Calculations on monoclinic BaSrRhO3 (#12) with DFT (PBEsol) yield a DOS within ~0.4 eV of E_F of 0.380 states/eV per atom.
With AM05, we obtain for the (100) tetragonal Ga4NPAs2 surface (#121) (5.3 Å thick) a calculated minimum direct band gap of 0.358 eV.
With MS-B86bl, we obtain for substitutional tin on the palladium site (Sn_Pd) in cubic PdIn (#221) (1 out of 16) a DOS within ~0.4 eV of E_F of 0.331 states/eV per atom.
Calculations on a neutral vacancy on the silicon sublattice (V_Si) (next to 4 Si) in tetragonal ordered Sn0.375Si0.625 (#115) (32-atom supercell, Sn-rich conditions) with r2SCAN meta-GGA (remark: doubtful: it includes the strain energy of another functional's geometry) yield an E_f of 3.60 eV.